Computed values

At the r2SCAN+rVV10 level, the reaction Cl* + H* → HCl(g) (recombinative desorption) at two neighbouring atoms of a step's edge (Si-Cl and Si-H) on otherwise hydrogen-terminated Si(001) 2x1 surface with non-rebonded SB-type steps (4.73 nm² surface cell) (remark: its electronic state is in doubt) shows a ΔE_ZPE of the reaction, with the products at infinite separation of -0.08 eV.